| Crystal | System | Theory | Remark | Electron impact energy at maximum σ<sub>ion</sub> [eV] |
|---|---|---|---|---|
| gaseous Si(CF3)Cl3 | name: trichloro(trifluoromethyl)silane | binary-encounter-Bethe (BEB) theory on G0W0 levels//ωB97X-D3(BJ) | not checked against measurements | 85 |
| gaseous Se(vinyl)2 | name: divinylselenium | binary-encounter-Bethe (BEB) theory on G0W0 levels//ωB97X-D3(BJ) | not checked against measurements | 66 |
| gaseous As(SMe)3 | name: tris(methanethiolato)arsine | binary-encounter-Bethe (BEB) theory on G0W0 levels//ωB97X-D3(BJ) | not checked against measurements | 62 |
| gaseous BCl2(NiPr2) | name: dichloro(diisopropylamino)borane | binary-encounter-Bethe (BEB) theory on G0W0 levels//ωB97X-D3(BJ) | not checked against measurements | 72 |